Q: What does RPBE//r2SCAN+rVV10 give for the etch step (*Ge)2(*GeF)SiF + HF(g) → (*Ge)2SiF2 + *GeHF (HF breaking the Si-Ge dimer bond) on Si<sub>0.5</sub>Ge<sub>0.5</sub>(100)(2×1) with one F per dimer atom (starting geometry around one Si atom: Si-F bond of 1.59 Å, Si-Ge bonds of 2.38, 2.39 and 2.46 Å, in a cell of 1.22 nm²) (remark: r2SCAN+rVV10 missed its lab check on barriers; one random arrangement of the alloy)?
A: The intrinsic activation energy (relative to the adsorbed reactant) is 1.25 eV, the energy of the TS referenced to the separated reactants is 1.25 eV and the energy barrier for the back reaction is 2.17 eV.

Task: estimate the optB88-vdW//r2SCAN+rVV10 result for the reaction OH* + AcOH → OAc* + H2O (AcOH = acetic acid) on Cu<sub>2</sub>O(100) with a bridging OH density of 5.6 nm⁻², as a model of the native oxide on Cu (surface cell area 1.43 nm²) (remark: r2SCAN+rVV10 missed its lab check on barriers).
Answer: E<sub>a</sub> from the adsorbed state 0.51 eV and transition-state energy referenced to the reactants at infinite separation -0.39 eV

Task: estimate the HSE06-D3(BJ)//r2SCAN+rVV10 result for the reaction O-AlCl2* + H → O-AlCl* + HCl (ligand's removal by a hydrogen atom; following O-H* + AlCl3 → O-AlCl2* + HCl; the grafted Al is bonded to one O and one OH of the surface) on α-cristobalite SiO<sub>2</sub>(101) with single silanols (one OH per surface Si) at 4.9 per nm² (1.63 nm² supercell) (remark: not checked against measurements).
Answer: activation barrier from the adsorbed state 1.01 eV, apparent barrier referenced to separated reactants 0.98 eV, ΔE‡_rev (adsorbed products) 0.43 eV and maximum uphill energy along the full pathway through desorption, from any state to any later one 1.01 eV

Q: What does RPBE//r2SCAN+rVV10 give for the reaction N-H* + SiH4 → N-SiH3* + H2 (first ligand exchange) on β-Si<sub>3</sub>N<sub>4</sub>(0001) surface with 6.0 NH<sub>2</sub>/nm² and 6.0 NH/nm² (1.50 nm² supercell) (remark: r2SCAN+rVV10 missed its lab check on barriers)?
A: The activation barrier from the adsorbed state is 1.62 eV, the apparent barrier referenced to separated reactants is 1.83 eV, the ΔE‡_rev (adsorbed products) is 1.98 eV and the maximum uphill energy along the full pathway through desorption, from any state to any later one is 1.83 eV.

Task: estimate the r2SCAN+rVV10 result for the reaction Si(nPr)Cl3 → SiC3H7Cl2* + Cl* (Si(nPr)Cl3 = trichloro(propyl)silane) on clean Cu(111) surface (surface cell area 0.88 nm²) (remark: this method missed its lab check on barriers).
Answer: E<sub>a</sub> from the adsorbed state 1.01 eV and transition-state energy referenced to the reactants at infinite separation 0.26 eV

Task: estimate the rev-vdW-DF2//r2SCAN+rVV10 result for the reaction O-H* + Ti(OiPr)4 → O-Ti(OiPr)3* + iPrOH (first ligand exchange) on Ge(100)-(2×1):OH,H with one OH and one H per dimer and the OH groups aligned along one side of the row (1.28 nm² supercell) (remark: r2SCAN+rVV10 missed its lab check on barriers; crowded by its periodic images).
Answer: activation barrier from the adsorbed state 0.32 eV, apparent barrier referenced to separated reactants -0.81 eV and ΔE‡_rev (adsorbed products) 0.35 eV

Q: What does rev-vdW-DF2//r2SCAN+rVV10 give for the reaction SiH2Cl* + H* → SiH2* + HCl(g) (elimination from an adsorbed fragment; the group's Cl leaves with the other site's H, and its Si atom bonds to that site) at two bonded surface atoms (Si-SiH2Cl and Si-H) on Si(110) surface with its remaining dangling bonds terminated by H (1.25 nm² supercell) (remark: not checked against measurements; a lower path may exist)?
A: The forward reaction barrier, E<sub>a</sub>,fwd is 2.69 eV and the ΔE‡_rev (adsorbed products) is 0.49 eV.

Task: estimate the rev-vdW-DF2//r2SCAN+rVV10 result for the reaction O-H* + AlMe2Cl → O-AlMeCl* + CH4 (first ligand exchange) on hydroxylated monoclinic HfO2(-111), with 2.3 terminal OH and 2.3 bridging OH per nm² (cell area 1.31 nm²) (remark: r2SCAN+rVV10 missed its lab check on barriers).
Answer: E<sub>a</sub> (from the adsorbed state) 0.62 eV, E(TS) − E(separated reactants) -1.58 eV and ΔE‡_rev (adsorbed products → TS) 1.68 eV

Q: What does r2SCAN+rVV10 give for the etch step *ReF3 + *F → ReF4(g) (the Re is an adatom, and takes F from the terrace) on Re(0001) with a terrace F density of 8.6 per nm² (1.05 nm² supercell) (remark: not checked against measurements)?
A: The ΔE‡ is 0.46 eV and the barrier for the reverse step, starting from the adsorbed products is 0.63 eV.

Q: What does r2SCAN+rVV10 give for the reaction aniline → NHPh* + H* (dissociative adsorption) on Mo(110) clean surface (1.12 nm² supercell) (remark: this method missed its lab check on barriers)?
A: The activation barrier from the adsorbed state is 0.92 eV, the apparent barrier referenced to separated reactants is -2.55 eV and the activation energy for the back reaction is 0.97 eV.

Task: estimate the RPBE//r2SCAN+rVV10 result for the reaction Cu(acac)2 → Cu(acac)* + acac* (dissociative adsorption) on Ru(0001) clean surface (1.01 nm² supercell) (remark: r2SCAN+rVV10 missed its lab check on barriers; a higher saddle may lie on the way; a lower path may exist; crowded by its periodic images; the saddle covers only a later part of the step; the saddle covers only part of the step).
Answer: activation energy from the start of the reaction path 0.16 eV, apparent barrier referenced to separated reactants 0.99 eV, activation energy for the back reaction 0.45 eV and overall kinetic barrier (largest cumulative energy climb between any state and a later one) 0.99 eV

Task: estimate the rev-vdW-DF2//r2SCAN+rVV10 result for the reaction O-H* + RuCpEt(CO)2 → O-Ru(C5H5)(CO)2* + C2H6 (RuCpEt(CO)2 = dicarbonyl(cyclopentadienyl)(ethyl)ruthenium) on a-Ta<sub>2</sub>O<sub>5</sub> with an OH site density of 4.7 sites/nm² (surface cell area 1.27 nm²) (remark: r2SCAN+rVV10 missed its lab check on barriers; one patch of a glass that a learned potential made; the slab has a lower form).
Answer: E<sub>a</sub> from the adsorbed state 1.08 eV and transition-state energy referenced to the reactants at infinite separation 0.09 eV

Q: What does ωB97M-V//r2SCAN+rVV10 give for the reaction Hf(NEtMe)4 → Hf(NEtMe)3* + NEtMe* (Hf(NEtMe)4 = tetrakis(ethylmethylamido)hafnium) on a-Al<sub>2</sub>O<sub>3</sub> with an OH site density of 7.2 sites/nm² (surface cell area 2.22 nm²) (remark: r2SCAN+rVV10 missed its lab check on barriers; includes a surface proton's move; one patch of a glass that a learned potential made; the slab has a lower form)?
A: The E<sub>a</sub> from the adsorbed state is 0.99 eV.

Q: What does rev-vdW-DF2 on r2SCAN+rVV10 geometries give for the reaction Si-H + H2 → Si-H + H2 of one molecule with one Si-H bond in a-Si:H with C_H = 10 at.% (simulation cell: H<sub>12</sub>Si<sub>108</sub>) (cleaving one typical 1.5 Å bond, attacked Si center with r_Si–H = 1.50 Å and r_Si–Si = 2.38/2.39/2.41 Å, leaving H coordinated by 1 Si) (remark: barely checked against measurements; a learned potential made the glass; other bonds change too; probably about 0.2 eV too low, to judge by coupled cluster on molecules)?
A: The barrier to reaction from the molecule's energetically most favourable state beside the bond is 2.23 eV.

Q: What does RPBE//r2SCAN+rVV10 give for the reaction MoO2Cl2 → MoO2Cl* + Cl* (dissociative adsorption) on Pt(111) clean surface (1.07 nm² supercell) (remark: r2SCAN+rVV10 missed its lab check on barriers; a higher saddle may lie on the way; a lower path may exist; its electronic state is in doubt; the saddle covers only a later part of the step; the saddle may be that of another motion)?
A: The activation energy from the start of the reaction path is 0.12 eV, the apparent barrier referenced to separated reactants is 0.57 eV, the activation energy for the back reaction is 0.00 eV and the overall kinetic barrier (largest cumulative energy climb between any state and a later one) is 0.58 eV.

Q: What does r2SCAN+rVV10 give for the reaction Si-CH3 + HF → Si-F + CH4 of one molecule with one Si-CH3 bond in a-SiCN:H (39 at.% H, Si<sub>36</sub>N<sub>22</sub>C<sub>28</sub>H<sub>54</sub>) (at the bond giving the lowest saddle point located) (remark: barely checked against measurements; the glass is a bond-switching model; probably about 0.2 eV too low, to judge by coupled cluster on molecules)?
A: The barrier to reaction from the molecule's energetically most favourable state beside the bond is 1.79 eV.